Calculated properties

## Na6SbAsO8 (space group P23)
DFT-LDA results
effective mass of electrons: 0.43 mₑ

## simple cubic bismuth (space group Pm-3m)
GGA-PBE results
crystal density: 9.863 g/cm^3
nearest-neighbor distance averaged over all atoms: 3.277 Å
length of lattice vector a: 3.277 Å
minimum Bi–neighbor distance d_min: 3.277 Å
experimental value: Bi (rhombohedral, R-3m): density 9.78 g/cm³ (293 K)

## Pb4SSe2Te (space group R3m)
PET-OMat-S (machine-learned potential) results
c44: 35.04 GPa

## NaTlCl2 (space group P4/mmm)
GW (G0W0@PBE) results
calculated lowest direct bandgap: 4.941 eV